Calculated properties

* Mg3Zn5S5Se3 [Pm], Li substituting for Zn (site 4 of 5), 1 in 10: DFT-HSE06 (remark: doubtful: it includes the strain energy of another functional's geometry) ΔE_sub 0.97 eV